| Crystal | Symmetry | Method | Remark | Result |
|---|---|---|---|---|
| rhombohedral InGaSe2 | R3m | PET-MAD-S 1.6+D3(BJ) (machine-learned potential) | - | V/N 26.7 Å3/atom |
| BaSrH3NO6 | P-6 | rSCAN | - | V/N 12.2 Å3/atom |
| monoclinic In4Se3S | Cm | r²SCAN+rVV10 | doubtful: it includes the strain energy of another functional's geometry | heat of formation -0.67 eV atom⁻¹ |
| orthorhombic K2WBr3Cl3 | Fmm2 | DFT-PBE | - | density 3.692 g cm⁻³; mean distance to the closest neighbouring atom 2.706 Å; lattice parameter a 10.04 Å; unit cell dimension b 10.51 Å; c-axis lattice parameter 10.36 Å; average Cl nearest-neighbor distance 2.375 Å |